Calculated properties

| crystal | case | functional | remark | +5/+4 CTL referenced to the VBM of amorphous InGaZn4O7 [eV] |
|---|---|---|---|---|
| N on O's site with added H near the interface of amorphous HfO2 on amorphous InGaZn4O7 | 6.7 Å into the amorphous InGaZn4O7 from interface 1 | HSE06 hybrid DFT | one site in one model; one charge is only metastable; the glass itself may hold the carrier; the passivant doesn't stay bonded at the defect; includes a wider rearrangement of the stack; an unsure charge correction; its depth differs with its charge; this method missed its lab check | 3.14 |